Er-doped monoclinic HfO<sub>2</sub> (P21/c) with Er on 6.25% of cation sites and charge-compensating vacancies on 1.56% of O sites, film constrained in plane to the (001) net of the polar phase, biaxially strained by 0%, own lowest-energy orientation, alloy modeled by one Hf<sub>30</sub>Er<sub>2</sub>O<sub>63</sub> SQS by LDA (remark: not checked against measurements) → ε<sub>r</sub>^S (static, mean) 17.0, clamped out-of-plane static dielectric constant with the long axis normal to the film and the 2-fold axis in-plane 14.5, ⟨ε<sub>∞</sub>⟩ 4.93, lowest eigenvalue of the clamped static dielectric tensor 14.2, intermediate principal clamped static permittivity ε^S 18.0, maximum principal static dielectric constant, strain-clamped 18.8
the gas-phase reaction CH3CH2NHCH3 → CH3NH2 + C2H4 by CCSD(T)//PBE0-D3(BJ) (remark: the same calculation in ωB97M-V missed its lab check on main-group barriers) → ΔH‡(298 K), single step 275.8 kJ mol⁻¹
the aqueous cleavage of the Si-N bond of Si(NH2)3-N(SiH3)2 (a cluster model of silicon nitride) by water, 3 further explicit waters, in pure water, associative path by r2SCAN-D4/SMD//B3LYP-D4 (remark: this method missed its lab check; the change with temperature is unreliable; probably overstates the barrier, as another protonated group would leave first; ωB97M-V's Si-N barriers are far below those from measured etch rates) → lg(k/s⁻¹) per bond from Eyring theory in pure H2O at 80 °C -0.2, lg(k/s⁻¹) per bond from Eyring theory in pure H2O at 160 °C 1.5
manganese impurity at the Σ5 (210)[001] symmetric tilt boundary in fcc rhodium, solute in place of Rh, solute density per area 3.1 nm⁻² by PBEsol → magnetic moment at the Mn solute site 3.65 μ_B